DFT results

wurtzite GaN (P63mc, hexagonal), vacancy–iron defect pair (V(Ga)–Fe(Ga)), charge -3, spin 5/2, about C1 symmetry, nucleus: Ga with 4 N at 1.92 to 1.96 Å, 3.2 Å from the atom with the most spin, the higher in isotropic coupling's size of 2 such; r2SCAN on HSE06 geometries; nuclear quadrupole coupling constant (NQCC) of gallium-69 -8.85 MHz; ∫(ρ↑ − ρ↓) dV over the atom's Voronoi cell 0.011 electrons
monoclinic Ga2O3, copper incorporated on the gallium sublattice (Cu(Ga)), charge 0, spin 1, on the Ga site with 6 O at a mean 2.00 Å, about Cs symmetry, nucleus: Ga with 6 O at 1.94 to 2.08 Å, 3.04 Å from the atom with the most spin, mean of 2 alike; DD-PBE0 on HSE06 geometries; nuclear quadrupole coupling constant (NQCC) of gallium-69 11.0 MHz; ∫(ρ↑ − ρ↓) dV over the atom's Voronoi cell -0.001 electrons
InGaZnO4 (P2/m, monoclinic), vacancy–aluminum defect pair (V(In)–Al(Zn)), Ga and Zn ordered in rows, charge -1, spin 1/2, on the In site with 6 O at a mean 2.19 Å, about Cs symmetry, nucleus: Ga with 5 O at 1.85 to 2.16 Å, 4.63 Å from the atom with the most spin, mean of 2 alike; r2SCAN on HSE06 geometries; nuclear quadrupole coupling constant (NQCC) of gallium-69 -15.9 MHz; ∫(ρ↑ − ρ↓) dV over the atom's Voronoi cell 0.000 electrons